First-principles data

According to r2SCAN, gold replacing silicon at the Frank partial dislocation bordering an inserted extra plane in Si [Fd-3m] (Burgers vector 1/3⟨111⟩, line along ⟨110⟩, fault plane (111), core structure: 5/7 ring, with every atom fourfold, one defect per 15.4 Å of line) has a distance from Au to its nearest atom (in the bulk, charge 0) of 2.42 Å, a Löwdin charge of Au (in the bulk, charge 0) of 0.69 e, a Hirshfeld moment of Au (in the bulk, charge 0) of 0.56 μB and a relaxation volume (in the bulk, charge 0) of 3.2 Å³. According to r2SCAN, an extra Au atom in amorphous As2Se3 (charge -1, mean over cells' lowest sites) (remark: this method missed its lab check; a learned potential made the glass; the guest binds to a flaw of the glass in some cells) has a distance from Au to its nearest atom of 2.42 Å. At the PBEsol level, substitutional Au (Mo site) at the 1/2⟨111⟩ dislocation of edge character in Mo [Im-3m] (Burgers vector 1/2⟨111⟩, line along ⟨112⟩, glide plane (110), one defect per 7.7 Å of line) shows a distance from Au to its nearest atom (at the core) of 2.71 Å, a Löwdin charge of Au (at the core) of 0.52 e, a distance of its best site from the core's centre of 1.8 Å and an excess Voronoi volume of its best site in the clean core of 15.5 %.